crystal	space group	system	method	remark	density of electronic states g(E) within roughly 0.4 eV on either side of the Fermi level [states/eV per atom]
Sc3AlO	Pm-3m, #221	Ge atom occupying an Al lattice site, 1 in 8	BEEF-vdW	-	0.701
Si3C	P-3m1	-	r²SCAN-L	-	0.151
YCuAs2	C2/m, #12	Al atom occupying an As lattice site (4-fold site), 1 in 16	r2SCAN	doubtful: the cells may differ in a second way, such as a distortion that only some of them made, so their differences needn't come from the stated change	0.260
WAl4	P1, #1	-	HSE06	-	0.248
CrB-type zirconium monosilicide	-	-	optB88-vdW	-	0.340
Ca2MgCu4	I4/mcm, #140	Sc atom occupying a Mg lattice site, 1 in 4	PBEsol	-	0.530
Ca4Cu	P-1, #2	-	PBEsol	-	0.997
Au8CdCu5Zn2	Cm, #8	close pair	HSE06	-	0.248
CoGa2Al6	P31m, #157	-	r²SCAN+SOC	-	0.269
Ru2B3	P63/mmc, #194	Ta atom occupying a Ru lattice site, 1 in 16	HISS+SOC	-	0.147
Ta5Mo	P-3m1	V substituting for Mo, 1 in 6	HSE06	-	0.908
CaGa4	I4/mmm	-	BLYP	-	0.243